Compound; Symmetry; System; Theory; Remark; Mean electron mass [m_e]
monoclinic Tl2LaAcTe3Se; C2/m, No. 12; (001) biaxial strain, ε = -1%; r²SCAN; -; 0.75
CuAgAl2S2Te2; C2; P1 order with 50% unlike pairs; AM05; -; 0.19
montroydite (HgO); Pnma; -0.75% uniaxial strain along [100]; r2SCAN+rVV10; -; 1.06
rhombohedral HfAlScMgO6; R3, No. 146; in the MgAlGaHfO6 lattice; r2SCAN+rVV10; doubtful; 1.84
tetragonal ordered Cs0.6Na0.4Cl0.6I0.2Br0.2; I-4m2, No. 119; -; PBEsol; -; 0.41
Cd2Al3GaTe8; C2; -; LDA; -; 0.15
tetragonal ordered Sr0.5Ca0.5F2; P4/mmm, No. 123; (001) biaxial strain, ε = -1%; HSE06; -; 0.56
monoclinic WMg3N4; C2/m, No. 12; (001) in-plane biaxial strain of +1%, no out-of-plane cell relaxation; r²SCAN; -; 1.33